At the r2SCAN level, 15R-ZnS [R3m] shows a calculated Eg of 2.73 eV. Measurements on ZnS (phase not stated) find a band gap of 3.7 eV (0 K).

At the PBE level, Bi2 O6 Ru1 Sc1 [P4/mmm] shows a D(E) averaged from about 0.2 eV below to about 0.2 eV above EF of 0.342 states/eV per atom, a spin polarisation near the Fermi level of -36.96 % and a largest local spin magnetic moment μ_spin of 0.668 μB.

At the r2SCAN level, Cr1 S2 Ti1 [P3̄m1] shows a D(E) averaged from about 0.2 eV below to about 0.2 eV above EF of 0.419 states/eV per atom, a Fermi velocity averaged over the Fermi surface of 3.111 10⁵ m/s, a spin polarisation near the Fermi level of 2.25 % and a largest local spin magnetic moment μ_spin of 3.307 μB.

At the LAK level, Ba2 Fe1 O6 Ta1 [P4/mmm] shows an average volume per atom of 13.8 Å³ per atom.

At the r²SCAN+D3(BJ) level, Mg1 O2 Sn1 [Pm] shows a calculated Eg of 1.56 eV.

At the PBE level, Co2 Ni1 Si3 V3 [P3m1] (uniaxial [11̄00] strain of -0.8%) shows an average volume per atom of 13.5 Å³ per atom.

According to PBE, wurtzite InP [P63mc] (+2.25% shear strain between [11-20] and [1-100]) has an energy difference ΔE with respect to the unstrained lattice of 1.289 meV/atom and a τ of 0.700 GPa.

At the r²SCAN+SOC level, Ag1 In1 [C2/m] (biaxially strained by +1.5% in the (001) plane) (remark: doubtful) shows an energy difference ΔE with respect to the unstrained lattice of 2.602 meV/atom.

At the PBE level, a two-dimensional crystal of Se2 W1 shows a calculated Eg of 1.56 eV.

At the PBE level, a two-dimensional crystal of Hf3 S6 Se2 Sn1 (ε_biax = +0.75% in plane) shows an energy difference ΔE with respect to the unstrained lattice of 1.172 meV/atom and an average in-plane stress (tensile positive) of 0.613 N/m.

At the PBE level, Rh [Fm3̄m] shows a compression modulus of 253 GPa. In experiments on it, the bulk modulus is 270.5 GPa (fcc).

According to LDA, O4 Sc1 Ta1 [P4̄m2] (at 4.5 gigapascals) has an average volume per atom of 9.9 Å³ per atom.

At the r2SCAN level, Cd1 La2 Ni1 Sb4 [P4̄m2] (remark: doubtful) shows a D(E) averaged from about 0.2 eV below to about 0.2 eV above EF of 0.335 states/eV per atom.

According to LDA, In1 N2 Sc1 [R3̄m] has an average volume per atom of 11.6 Å³ per atom.

At the PBE0@PBE level, CdMgSSe [Pmm2] shows a calculated lowest direct band-gap energy E_dir of 3.141 eV.

At the PBEsol level, O2 Zr1 [C2/m] shows a formation enthalpy of -3.47 eV per atom. As measured, O2 Zr1 (monoclinic, P21/c) has a formation enthalpy of -262.3 kcal/mol, or -3.791 eV/atom (298 K).

At the HSEsol level, Cd1 In2 O4 [Fd3̄m] (in the ZnIn₂O₄ lattice) shows a calculated Eg of 2.66 eV.

According to LDA, Mo2 S3 Se1 [C2/m] (biaxially strained by -0.8% in the (100) plane) has a mh* (harmonic average over directions) of 0.817 m₀.

At the PBE level, Ag4 Cd1 O4 Sr1 [C2] shows an average volume per atom of 19.0 Å³ per atom.

At the PBE level, Cu1 Ni1 [P6̄m2] (at 7.5 gigapascals) (remark: doubtful) shows a total magnetic moment per atom of 0.05 μ_B/atom.

At the PBE+D3(BJ) level, F1 K1 [Fm3̄m] (uniaxial [001] strain of -2%) shows a softest optical mode frequency at q = 0 (negative if unstable) of 175.8 1/cm, a mean electronic dielectric constant ε∞ of 1.994, an orientationally averaged refractive index in the long-wavelength limit of 1.412 and a signed birefringence (nε − nω) of 0.004. In the lab, unstrained F1 K1 (Fm-3m) shows an electronic permittivity of 1.85 (square of refractive index) and a refractive index of 1.363 (at 589 nm).

At the PBEsol level, Li3 Nb1 O4 [Pnma] shows a CBM effective mass of 0.74 m₀.

According to optB88-vdW, InGaN2 [P3m1] (+2% biaxial strain in the (10-10) plane, other dimensions held) has an energy difference ΔE with respect to the unstrained lattice of 11.53 meV/atom and an average in-plane stress (σxx + σyy)/2 (tensile > 0) of 6.077 GPa.

According to PBE+D3(BJ), Ga2TeSe [P-6m2] (P-6m2 order with 5% unlike pairs) has an average volume per atom of 27.2 Å³ per atom.